Simulation summary

When Hf(OEt)4 adsorbed on dried amorphous SiO2, with strained, exposed Si and 1.4 free OH per nm² (coverage 0.34 per nm², reacted: split into HfC6H15O3 (on O and Si) and C2H5O (on Si), 1 Hf-O bond opened) is calculated with HSE06-D3//r2SCAN+rVV10 (remark: the same calculation in r2SCAN+rVV10 missed its lab check; one small patch, and a learned potential made the glass; counts from the monomer, though the vapour can be largely dimers; the surface is metastable, as it has a lower form; other products may be lower), the E_ads for reactive adsorption from the gas phase (negative if exothermic) is -5.55 eV.
When C₂H₄ on a Si(100)-(2×1) slab whose dimer atoms each carry one Cl (coverage 0.85 per nm², reacted: 2 of its C on 1 Si, inserted into a surface bond, and in the surface 1 Si-Si bond opened) is calculated with rev-vdW-DF2//r2SCAN+rVV10 (remark: not checked against measurements; other products may be lower), the E_ads for reactive adsorption from the gas phase (negative if exothermic) is -0.50 eV.
When Cl₂ adsorbate on a bare m-HfO₂(1̄11) slab (coverage 0.76 per nm², reacted: split into Cl (on O) and Cl (on Hf), 1 Cl-Cl bond opened) is calculated with rev-vdW-DF2//r2SCAN+rVV10 (remark: not checked against measurements; other products may be lower), the E_ads for reactive adsorption from the gas phase (negative if exothermic) is -1.20 eV.